Computed values

With HSE06@PBE, we obtain for TaNbO5 (space group C2/m) a calculated min. direct gap of 3.663 eV.

With PET-OMat-S (machine-learned potential), we obtain for brookite (titanium dioxide) ((001)-plane biaxial strain: -4.5%) an E_strain of 44.48 meV atom⁻¹ and an average in-plane stress (tensile positive) of -14.38 GPa.